DFT results

compound	system	theory	remark	result
C diffusion along the Σ11 symmetric tilt grain boundary of fcc Rh with boundary plane (113) and tilt axis [1-10]	-	RPBE	the same calculation in r2SCAN missed its lab check	diffusion barrier of interstitial C along [1-10] 1.11 eV; diffusion barrier of interstitial C along [33-2] 1.23 eV
C diffusion in bulk hcp Ru	-	r²SCAN	this method missed its lab check	migration barrier of the interstitial C 1.46 eV
C diffusion along the Σ3(112)[1-10] symmetric tilt GB in bcc W	-	r²SCAN	this method missed its lab check	diffusion barrier of interstitial C along [1-10] 2.50 eV; diffusion barrier of interstitial C along [11-1] 2.72 eV
C diffusion along the coincidence interface of Rh(111) with O-terminated α-quartz SiO2(0001)	matched at 13:4 surface cells, rotated by 13.9°, SiO2 strained by -1.5% and -1.5%	r²SCAN	this method missed its lab check; an idealized interface	diffusion barrier of interstitial C along [-101] 1.15 eV; diffusion barrier of interstitial C along [1-21] 1.15 eV
intergranular diffusion of carbon along the Σ5(310)[001] symmetrical tilt boundary of bcc niobium	-	PBEsol	the same calculation in r2SCAN missed its lab check	diffusion barrier of interstitial C along [001] 1.60 eV; diffusion barrier of interstitial C along [1-30] 1.60 eV